DFT results

CH3C(C)O adsorbed on Rh(111) / rev-vdW-DF2 / closest C(ads)–Rh(surf) contact: 1.95 angstrom / closest O(ads)–Rh(surf) contact: 2.10 angstrom / max. C-C bond length (adsorbate): 1.50 angstrom / r(C–H) within the adsorbate: 1.10 angstrom / r(C–O) within the adsorbate: 1.31 angstrom